First-principles data

Q: What does HSE06 ΔSCF on r2SCAN+rVV10 geometries give for a surface Hf atom (bonded to 6 O, and to O of the adsorbate; 1.6 Å below the adsorbate-free surface's top heavy atom) beside intact adsorbed (3-aminopropyl)triethoxysilane on monoclinic HfO2(-111) hydroxylated to 2.3 bridged and 2.3 terminal OH groups/nm² (coverage 0.76 × 10¹⁴ cm⁻²) (remark: its lab check passed, but had no case like this; partly dissociated, with a bond stretched by over 18%; its calibration, in a metal, may not carry over; a bond of the surface opens; less sure for a transition metal in a compound)?
A: The Hf 4f7/2 core-electron binding energy (CEBE) from the adsorbate-free substrate's vacuum level on a scale anchored to one measured line is 21.17 eV.